First-principles data

[GFN1-xTB (tight binding)] Ti4TaC5 in R-3m: lowest optical phonon at the zone centre (negative if imaginary) = 103.7 cm⁻¹
[GGA-PBE] SnSiO4 in Pmmm, at 20 GPa: volume = 10 Å³ per atom
[GGA-PBEsol] Sr2ZrTiO6 in P4/mmm, at 6 GPa: volume = 13 Å³ per atom
[PET-OMAD-S (machine-learned potential)] ordered Ge₁.₅Si₁.₅N₄ in P3, trigonal, (11-20) biaxial strain, ε = +3%: energy relative to the unstrained cell = 23.85 meV/atom, mean in-plane stress, positive in tension = 10.88 GPa
[GFN1-xTB (tight binding)] ordered InP₀.₅As₀.₅ in P-4m2, tetragonal, (110) biaxial strain, ε = -0.8%: energy relative to the unstrained cell = 0.644 meV/atom, mean in-plane stress, positive in tension = -0.480 GPa
[PBE+D3(BJ)] Al2NP in R3m, +3.38% shear strain between [0001] and [1-100]: mean distance to the nearest neighbour = 2.022 Å, shortest distance from N to its first shell of neighbours = 1.899 Å, longest distance from N to its first shell of neighbours = 2.062 Å
[optB88-vdW] Na₂O in Fm-3m, cubic: mean electron effective mass = 0.33 electron masses
[GGA-PBE] Al₂InScO₆ in R3, rhombohedral, (0001) biaxial strain, ε = -2% (remark: doubtful): hole mass (harmonic mean over directions) = 2.140 m_e
[MACE-MPA-0 (machine-learned potential)] NbAlBa₂O₆ in P4/mmm, tetragonal (remark: without LO-TO splitting): highest zone-center phonon frequency = 631 cm⁻¹
[r2SCANh] α-V₂O₅ in Pmmn, orthorhombic: computed band gap = 2.9 eV [lab value: band gap 2.2 eV (indirect)]
[HSE06@PBE] MgI₂ in R-3m, rhombohedral, (0001) biaxial strain, ε = -1.6%: computed band gap = 4.1 eV
[GGA-PBE] TaFeS₄ in P-6m2, hexagonal: computed band gap = 0.0 eV